Calculations on Si(111)/PdSi(001) heterointerface with Sb atoms occupying Si sites (1.3×10¹⁴ per cm²) with DFT (r2SCAN) (remark: an idealized interface; this method failed its lab check) yield a barrier height for electrons (ΦB,n) of 0.46 eV and a hole barrier height of 0.32 eV.
With r2SCAN+rVV10 with HSE06 band edges, we obtain for corundum-type Al2O3(11−20) with a Ru(0001) overlayer a ΦBn of 3.60 eV.
With r2SCAN with HSE06 band edges, we obtain for the interface between MgB2 and Ge(001) (remark: this method failed its lab check) a ΦBn of 0.30 eV and a ΦBp of 0.36 eV.
Calculations on ScZn on ZnTe(001) with r2SCAN with HSE06 band edges (remark: this method failed its lab check) yield a ΦBn of 0.98 eV and a ΦBp of 0.98 eV.
Experiment gives Mo on SiC (6H) a Schottky barrier for electrons of 0.7 eV (300 K, n-type, C-V) and a Schottky barrier for holes of 1.6 eV (300 K, p-type, I-V). Calculations on Mo on 6H-SiC(0001) with r2SCAN with HSE06 band edges (remark: this method failed its lab check) yield a ΦBn of 0.60 eV and a ΦBp of 2.31 eV.
With r2SCAN+rVV10 with HSE06 band edges, we obtain for a Ta(110) (Im-3m) contact to BaTiO3(110) (P4mm) (remark: this method failed a lab check: a barrier's change between two metals on one substrate) a ΦBn of 0.03 eV and a ΦBp of 3.26 eV.
Calculations on the Zr0.9Al0.1O1.95/3C-SiC interface with r2SCAN with hybrid band edges (remark: a learned potential made the glass; this method failed its lab check) yield a ΔEc (Zr0.9Al0.1O1.95 relative to 3C-SiC) of 2.302 eV and a ΔEv (3C-SiC relative to Zr0.9Al0.1O1.95) of 1.122 eV.
Calculations on P-6m2 NbN(10-11) on Cmc21 Cs2S3(010) with r2SCAN+rVV10 with HSE06 band edges (remark: this method failed a lab check: a barrier's change between two metals on one substrate) yield a ΦBn of 0.22 eV and a ΦBp of 2.20 eV.
Calculations on the interface between Hf2Pd and ZnO(0001) with r2SCAN with HSE06 band edges (remark: this method failed its lab check) yield a ΦBn of 0.14 eV and a ΦBp of 2.36 eV.
With r2SCAN+rVV10 with HSE06 band edges, we obtain for a Zr3Si(100) (P4_2/n) contact to BaTiO3(100) (P4mm) (remark: this method failed a lab check: a barrier's change between two metals on one substrate) a ΦBn of 0.05 eV and a ΦBp of 3.24 eV.
With r2SCAN with hybrid band edges, after melting in r2SCAN, we obtain for the Y0.9Hf0.1O1.55/Ge interface (remark: this method failed its lab check) a ΔEc (Y0.9Hf0.1O1.55 relative to Ge) of 2.352 eV and a ΔEv (Ge relative to Y0.9Hf0.1O1.55) of 2.776 eV.
Calculations on the interface between Lu and InAlP2(001) with r2SCAN with HSE06 band edges (remark: this method failed a lab check: a barrier's change between two contacts on one III–V crystal; this method failed a lab check: a barrier's change between two nitrides or other such compounds on Si or Ge) yield a ΦBn of 0.80 eV and a ΦBp of 1.43 eV.
Calculations on PdGe on GaN(000-1) with r2SCAN with HSE06 band edges (remark: this method failed its lab check) yield a ΦBn of 1.21 eV and a ΦBp of 1.95 eV.
With r2SCAN+rVV10 with HSE06 band edges, we obtain for Pnma Pd3B(010) on Cmcm Ta3N5(001) (remark: this method failed a lab check: a barrier's change between two metals on one substrate) a ΦBn of 0.64 eV and a ΦBp of 1.59 eV.
Calculations on Ta3N5(011) with a Cd(0001) overlayer with r2SCAN+rVV10 with HSE06 band edges yield a ΦBn of 0.00 eV.
With r2SCAN+rVV10 with HSE06 band edges, we obtain for baddeleyite-type HfO2(111) with a Rh(001) overlayer a ΦBn of 2.34 eV.
Calculations on the Ho0.9Zr0.1O1.55/4H-SiC interface with r2SCAN with hybrid band edges (remark: a learned potential made the glass; this method failed a lab check: barrier for electrons; 4f levels left out) yield a ΔEc (Ho0.9Zr0.1O1.55 relative to 4H-SiC) of 0.024 eV.
Calculations on single-layer SnSe2 contacted by W(111) with r2SCAN+rVV10 with HSE06 band edges (remark: the sheet didn't stay whole; this method failed a lab check: a barrier's change between two contacts, against spectra) yield a ΦBn of 0.695 eV and a ΦBp of 0.74 eV.
With hybrid DFT (HSE06), we obtain for As impurity on a mixed (Ge,Si) site at the interface between NiSi0.5Ge0.5(10-1) and Si0.5Ge0.5(111) (1.88×10¹⁴ per cm²) (remark: an idealized interface; the same calculation in r2SCAN failed its lab check) a barrier height for electrons (ΦB,n) of 0.54 eV and a hole barrier height of 0.38 eV.
Calculations on the interface between YGe and AlN(10-10) with r2SCAN with HSE06 band edges (remark: this method failed its lab check) yield a ΦBn of 2.29 eV and a ΦBp of 3.32 eV.
With r2SCAN+rVV10 with HSE06 band edges, we obtain for a TiAl3(001) (I4/mmm) contact to Si(100) (Fd-3m) (remark: this method failed a lab check: a barrier's change between two metals on one substrate) a ΦBn of 0.31 eV and a ΦBp of 0.81 eV.
Calculations on amorphous Al0.7Ge0.3O1.65 on GaN with r2SCAN with hybrid band edges (remark: a learned potential made the glass; this method failed a lab check: barrier for electrons) yield a ΔEc (Al0.7Ge0.3O1.65 relative to GaN) of 1.857 eV.
Calculations on P-3m1 PtTe2(0001) on I41/amd TiO2(101) with r2SCAN+rVV10 with HSE06 band edges (remark: this method failed a lab check: a barrier's change between two metals on one substrate) yield a ΦBn of 0.24 eV and a ΦBp of 3.35 eV.
Calculations on the interface between TaGe2 and Cd2SeTe(110) with r2SCAN with HSE06 band edges (remark: this method failed a lab check: a barrier's change between two contacts on one III–V crystal; this method failed a lab check: a barrier's change between two nitrides or other such compounds on Si or Ge) yield a ΦBn of 0.06 eV and a ΦBp of 1.04 eV.
With r2SCAN+rVV10 with HSE06 band edges, we obtain for a LaZn(100) (Pm-3m) contact to Ba3V2O8(01-12) (R-3m) (remark: this method failed a lab check: a barrier's change between two metals on one substrate) a ΦBn of 0.47 eV and a ΦBp of 4.87 eV.
With r2SCAN+rVV10 with HSE06 band edges, we obtain for P-6m2 TaN(11-20) on Pca21 ZrO2(210) (remark: this method failed a lab check: a barrier's change between two metals on one substrate) a ΦBn of 1.17 eV and a ΦBp of 4.33 eV.
With r2SCAN with HSE06 band edges, we obtain for the interface between Au5Sn and O-terminated diamond(001) (remark: this method failed its lab check) a ΦBn of 4.41 eV and a ΦBp of 0.88 eV.
Calculations on the interface between ZrRu2 and 3C-SiC(110) with r2SCAN with HSE06 band edges (remark: this method failed its lab check) yield a ΦBn of 0.19 eV and a ΦBp of 2.03 eV.
With r2SCAN with HSE06 band edges, we obtain for the interface between La5Si3 and Si(111), with Ir segregated at the interface (remark: this method failed its lab check) a ΦBn of 0.42 eV and a ΦBp of 0.70 eV.
With r2SCAN+rVV10 with HSE06 band edges, we obtain for a Mo2GaC(0001) (P6_3/mmc) contact to CaMoO4(101) (I4_1/a) (remark: this method failed a lab check: a barrier's change between two metals on one substrate) a ΦBn of 0.49 eV and a ΦBp of 4.33 eV.
With r2SCAN with HSE06 band edges, we obtain for the interface between TiNi3 and 4H-SiC(0001) (remark: this method failed its lab check) a ΦBn of 1.69 eV and a ΦBp of 1.44 eV.
With r2SCAN with HSE06 band edges, we obtain for Nb2AlC on O-terminated diamond(001) (remark: this method failed its lab check) a ΦBn of 3.51 eV and a ΦBp of 1.79 eV.